First-principles data

| compound | system | method | remark | result |
|---|---|---|---|---|
| the reaction Ni(Me-amd)2* → Ni(Me-amd)* + Me-amd* on Ni/Si-terminated NiSi(111) precovered with 7.8 Ni per nm² | 1.54 nm² cell, Me-amd: N,N'-dimethylacetamidinate | r²SCAN+rVV10//rev-vdW-DF2 | the same calculation in rev-vdW-DF2 missed its lab check on clean surfaces' barriers; the saddle has no imaginary mode on a rigid slab | apparent activation energy relative to the gas-phase reactant -4.51 eV; TS energy shift, covered minus clean surface, gas-referenced 0.58 eV |
| SiH3N(CH3)2* dissociation into SiH2N(CH3)2* and H* on the Si-terminated (112) surface of tetragonal WSi2 with 18.5 preadsorbed W atoms per nm² | A = 1.24 nm² | optB88-vdW//rev-vdW-DF2 | the same calculation in rev-vdW-DF2 missed its lab check on clean surfaces' barriers; the saddle has no imaginary mode on a rigid slab; the layer is metastable | apparent activation energy relative to the gas-phase reactant -3.64 eV |
| Si2H6(ads) → SiH3SiH2(ads) + H(ads) on acetylacetonate-covered Mo(110) (2.3 ligands/nm²) | 1.75 nm² cell, acac: acetylacetonate | optB88-vdW//rev-vdW-DF2 | the same calculation in rev-vdW-DF2 missed its lab check on clean surfaces' barriers; the layer has a lower arrangement that the search missed; further bonds break past the saddle | apparent activation energy relative to the gas-phase reactant -1.31 eV |
| the reaction HCOOH* → CHOH* + O* on Ir(111) precovered with 1.9 (EtCp) per nm² | 1.61 nm² cell | RPBE//rev-vdW-DF2 | any barrier to entering the layer is left out | apparent activation energy relative to the gas-phase reactant 1.57 eV |
| the reaction Rh(EtCp)(cod)* → Rh(cyclo[C(CHCH3)CHCHCHCH])(cod)* + H* on Rh(211) precovered with 11.2 H per nm² | 1.78 nm² cell, cod: 1,5-cyclooctadiene | RPBE//rev-vdW-DF2 | - | apparent activation energy relative to the gas-phase reactant 1.88 eV; TS energy shift, covered minus clean surface, gas-referenced 0.85 eV |
| HI* dissociation into H* and I* on F-covered Ru(0001) (11.8 F atoms nm⁻²) | A = 1.02 nm² | r²SCAN+rVV10//rev-vdW-DF2 | the same calculation in rev-vdW-DF2 missed its lab check on clean surfaces' barriers; any barrier to entering the layer is left out | apparent activation energy relative to the gas-phase reactant -0.13 eV |
| the reaction AlCl3* → AlCl2* + Cl* on Al-terminated Al3Ta(110) precovered with 5.7 I per nm² | 1.4 nm² cell | r²SCAN+rVV10//rev-vdW-DF2 | the same calculation in rev-vdW-DF2 missed its lab check on clean surfaces' barriers; any barrier to entering the layer is left out | apparent activation energy relative to the gas-phase reactant -0.59 eV |
| the reaction MoO2Br2* → MoOBr2* + O* on Si-terminated Mo3Si(110) precovered with 17.7 Mo per nm² | 1.35 nm² cell | r²SCAN+rVV10//rev-vdW-DF2 | the same calculation in rev-vdW-DF2 missed its lab check on clean surfaces' barriers; the barrier may be too high, as the path starts above the reactants' lowest state | apparent activation energy relative to the gas-phase reactant -7.82 eV |
| reaction Ni(CH2CHCH2)(Cp)* → Ni(cyclo[CCHCHCHCH])(CH2CHCH2)* + H* on Al/Ni-terminated NiAl(110) precovered with 22.4 Ni per nm² | A = 0.94 nm² | optB88-vdW//rev-vdW-DF2 | the same calculation in rev-vdW-DF2 missed its lab check on clean surfaces' barriers; the barrier may be too high, as the path starts above the reactants' lowest state; only an estimate, as no saddle converged | apparent activation energy relative to the gas-phase reactant -2.10 eV |
| bond scission in Rh(CH2CHCH2)(CO)2* to give Rh(CH2CHCH2)(CO)* and CO* on the RhAl(110) slab terminated by Al and Rh and precovered with rhodium at 15.8 atoms/nm² | A = 1.01 nm² | optB88-vdW//rev-vdW-DF2 | the same calculation in rev-vdW-DF2 missed its lab check on clean surfaces' barriers | apparent activation energy relative to the gas-phase reactant -3.54 eV; TS energy shift, covered minus clean surface, gas-referenced -0.91 eV |
| dissociation of adsorbed CH3CH2CH3 into adsorbed CH3CH2CH2 and H on the Co/Si-terminated CoSi2(110) surface | - | RPBE//rev-vdW-DF2 | - | apparent activation energy relative to the gas-phase reactant 1.34 eV |
| Si2H6 decomposition (Si2H6* → 2 SiH3*) on Si-terminated NiSi2(111) predosed with 7.8 CO per nm² | A = 1.15 nm² | optB88-vdW//rev-vdW-DF2 | the same calculation in rev-vdW-DF2 missed its lab check on clean surfaces' barriers; the layer has a lower arrangement that the search missed; counts from the reactant's rearranged layer; the top may be too high, as its layer is in a higher form than the reactant's; the layer is metastable | apparent activation energy relative to the gas-phase reactant 0.79 eV; TS energy shift, covered minus clean surface, gas-referenced 0.31 eV |
| AlI3(ads) → AlI2(ads) + I(ads) on Me-amd-precovered (2.5 nm⁻²) Al/Sc-terminated Al3Sc(111) | 2.03 nm² cell, Me-amd: N,N'-dimethylacetamidinate | rev-vdW-DF2 | this method missed its lab check on clean surfaces' barriers | apparent activation energy relative to the gas-phase reactant -1.88 eV |
| reaction Cu(P(CH3)3)(Cp)* → Cu(cyclo[CCHCHCHCH])(P(CH3)3)* + H* on Al-terminated θ-CuAl2(001) precovered with 6.6 CH3 per nm² | A = 1.83 nm² | optB88-vdW//rev-vdW-DF2 | the same calculation in rev-vdW-DF2 missed its lab check on clean surfaces' barriers; the layer rearranges into a higher form than its reference, and a lower one may exist | apparent activation energy relative to the gas-phase reactant 0.29 eV |
| reaction Ti(N(CH3)2)3(Cp)* → Ti(N(CH3)2)2(Cp)* + N(CH3)2* on Si-terminated C54-TiSi2(111) precovered with 13.2 H per nm² | A = 1.82 nm² | RPBE//rev-vdW-DF2 | the surface itself rearranges; counts from the reactant's rearranged layer; the top may be too high, as its layer is in a higher form than the reactant's; the search may have missed a lower arrangement of the layer; may include a further rebuilding of the surface | apparent activation energy relative to the gas-phase reactant 1.92 eV |
| elementary step SiBrI3* → SiI3* + Br* on Si-terminated MoSi2(10-11) (hexagonal phase) | - | RPBE//rev-vdW-DF2 | - | apparent activation energy relative to the gas-phase reactant 1.13 eV |